compound  space group  system  functional  remark  formation energy with Fermi level in mid gap [eV]
magnesium zinc oxide MgZn7O8  #8  substitutional Cl impurity at the O site (ClO), 2a site (0.28, 0, 0.67), most favorable growth conditions for the defect  r2SCAN with HSE06 band edges  further charges may be stable  -0.46